We ran LC-ωPBE-D3(BJ)/SMD//B3LYP-D4 on the aqueous-phase reaction of HF with Si(SiH3)F2-SiH3 (Si cluster model) that breaks the Si-Si bond (6 further explicit waters, etchant at 1 mol/L, associative path) (remark: this method missed its lab check) and found that its free energy of the pre-reaction complex with respect to the isolated reactants at 25 °C is 28.3 kJ mol⁻¹, its G_rel of the 1st TS (forming Si–F bond, 25 °C, zero at separated reactants) is 30.2 kJ mol⁻¹, its relative Gibbs energy of intermediate 1 (adduct, 25 °C, separated reactants = 0) is 9.7 kJ mol⁻¹, its Gibbs free energy of TS2 (Si–Si bond cleavage) relative to the separated reactants at 25 °C is 97.8 kJ mol⁻¹, its Gibbs free energy of the second intermediate (bond cleaved, new group on the central atom) relative to the separated reactants at 25 °C is 91.5 kJ mol⁻¹ and its Gibbs free energy of the product complex relative to the separated reactants at 25 °C is -100.9 kJ mol⁻¹.
When the reaction Si-H* + ZrCl4 → Si-ZrCl3* + HCl (ligand exchange on a hydrogen-ended surface) on silicon (111) surface with one Si–H bond per top-layer atom (1.15 nm² cell) is calculated with transition-state theory on r2SCAN+rVV10 (remark: not checked against measurements), the log10 of the reaction rate per free site (s⁻¹) from the gas phase at 1 Torr and 100 °C is -20.6, the log10 of the reaction rate per free site (s⁻¹) from the gas phase at 1 Torr and 200 °C is -15.9, the log10 of the reaction rate per free site (s⁻¹) from the gas phase at 1 Torr and 300 °C is -12.8, the log10 of the reaction rate per free site (s⁻¹) from the gas phase at 1 Torr and 400 °C is -10.6, the log10 surface reaction rate constant (s⁻¹, from the adsorbed state, 100 °C) is -13.7 and the log10 surface reaction rate constant (s⁻¹, from the adsorbed state, 200 °C) is -8.2.
When the surface step COH(ads) → OH(ads) + C(ads) on C54-phase TiSi2(111) with Si termination is calculated with optB88-vdW//rev-vdW-DF2 (remark: the same calculation in rev-vdW-DF2 missed its lab check), the ETS − EIS, with the adsorbed reactant as initial state is 0.20 eV.
We ran HSE06 on r2SCAN geometries on a Zn atom (bonded to 4 O; 3.94 Å from the defect) at interstitial H (charge -1; as a hydroxyl; nearest metals Zn at 2.5 Å, Zn at 2.6 Å, In at 2.7 Å, In at 2.8 Å and Zn at 2.9 Å) in amorphous phase of In-Ga-Zn-O with 1:1:4 cation stoichiometry (remark: such values missed their lab check; a learned potential made the glass; it may ionize in a larger cell; metals trap two of the electrons, and in HSE06 such forms are almost never as stable as charge +1) and found that its QCC C_Q for Zn-67 is -25.4 MHz.
When the reaction HF(g) → HF(surface, split or whole) on α-quartz SiO2(0001) with 9.7 geminal silanols per nm², after adsorbing 2.8 HF per nm² (1.44 nm² cell) is calculated with HSE06//r2SCAN+rVV10 (remark: not checked against measurements), the mean reaction energy between zero coverage and this coverage is -0.66 eV and the interval-averaged reaction energy (coverage from 1.4/nm² to the current coverage) is -0.71 eV.
When Ti-doped tetragonal HfO2 (P42/nmc) with 6.25% of the cation sites substituted (clamped to the polar phase's (111) plane at +2% biaxial strain, in its own lowest orientation, one quasi-random Hf30Ti2O64 cell) is calculated with r2SCAN+rVV10 (remark: the tetragonal cell is distorted, and is tetragonal only on average), the mean qB(Ti) is 2.35 e, the mean qB(Hf) is 2.73 e and the mean qB(O) is -1.35 e.
When C on Si's site near the interface of SiO2 on 4H-SiC(1-100) (5.5 Å into the 4H-SiC from interface 1, at a site bonded to 4 C, Fermi level at the VBM of 4H-SiC, against graphite and Si) is calculated with HSE06 (remark: one site in one model; not checked against measurements), the E_form(q = 0) is 3.79 eV.
When the polar Pca2₁ phase of Hf0.5Zr0.5O2 with 6.25 cat.% Ce ((001) film at -2% biaxial strain, one quasi-random Hf15Zr15Ce2O64 cell, single domain, axis 1 the long one and 3 along the polarization as counted from fluorite) is calculated with PBEsol (remark: not checked against measurements), the elastic modulus C44 is 86 GPa, the elastic modulus C55 is 93 GPa and the elastic modulus C66 is 137 GPa.
We ran rev-vdW-DF2 on Ru(acac)2(CO) adsorbed on Ru(0001) (acac: acetylacetonate) and found that its longest C-O bond length in the adsorbate is 1.34 Å, its C-H bond length of the adsorbed species is 1.19 Å and its Ru-C bond length of the adsorbed species is 2.04 Å.
When C14 Laves phase LuOs2 (averaged over orientations, single crystal with fully diffuse surfaces) is calculated with r2SCAN + SOC + a Boltzmann size-effect model (remark: not checked against measurements; its bulk resistivity comes from a calculation that missed its lab check; the mean free path is too short for Boltzmann transport to be reliable), the ρ_film (5 nm, 295 K) is 145 uOhm cm, the ρ_film (10 nm, 295 K) is 138 uOhm cm, the ρ_film (20 nm, 295 K) is 134 uOhm cm and the ρ_film (50 nm, 295 K) is 132 uOhm cm.
When C at the coincidence heterointerface of Cu(111) on Si-terminated 3C-SiC(111) (one solute atom per 0.72 nm², matched at 13:9 surface cells, rotated by 13.9°, SiC strained by -1.4% and -1.4%) is calculated with PBEsol (remark: not checked against measurements; an idealized interface, with no sites tried inside the SiC), the energy change on moving the solute from an interstitial site in bulk Cu to the most stable segregation site is -0.27 eV.
When the gas-phase reaction CH3N(CH3)CHO → HN(CH3)2 + CO is calculated with r2SCAN+rVV10//PBE0-D3(BJ) (remark: the same calculation in ωB97M-V missed its lab check on main-group barriers), the activation enthalpy at 298 K (one step) is 324.0 kJ mol⁻¹.